Computed values

Compound & System & Functional & Remark & Energy of the highest filled state with respect to the polar Pca2_1 film's, with the anions as the alignment reference [eV] & CBO with respect to the polar Pca21 film, aligned at the anions [eV] \\
\hline
La-doped monoclinic Hf$_{0.5}$Zr$_{0.5}$O$_{2}$ (P21/c) with La on 12.5% of cation sites and charge-compensating vacancies on 3.12% of O sites & +2% biaxial strain relative to the polar phase's (111) plane, lowest-energy orientation for this phase, one Hf$_{14}$Zr$_{14}$La$_{4}$O$_{62}$ SQS cell & HSE06 on r2SCAN+rVV10 geometries & not checked against measurements; the polar phase is strongly distorted & -0.07 & -0.26 \\
Be:Hf$_{0.5}$Zr$_{0.5}$O$_{2}$ in the antipolar Pbca phase, 3.12 cation% Be, with compensating V_O on 1.56% of O sites & 0% biaxial strain relative to the polar phase's (111) plane, lowest-energy orientation for this phase, one Zr$_{16}$Hf$_{15}$BeO$_{63}$ SQS cell & HSE06 on r2SCAN+rVV10 geometries & not checked against measurements & -0.07 & 0.02 \\
polar orthorhombic (Pca21) Hf$_{0.5}$Zr$_{0.5}$O$_{2}$ with Ga on 12.5% of the cation sites and compensating vacancies on 3.12% of the O sites & +2% biaxial strain relative to the polar phase's (111) plane, lowest-energy orientation for this phase, one Hf$_{14}$Zr$_{14}$Ga$_{4}$O$_{62}$ SQS cell & HSE06 on r2SCAN+rVV10 geometries & not checked against measurements; the polar phase is strongly distorted; the best-oriented polar phase is strongly distorted & 0.00 & 0.02 \\
tetragonal polymorph of ZrO$_{2}$ (P42/nmc) & in-plane lattice fixed to the polar phase's (101) plane at +2% biaxial strain, most stable orientation of this phase & HSE06 on r2SCAN+rVV10 geometries & not checked against measurements & -0.20 & -0.07 \\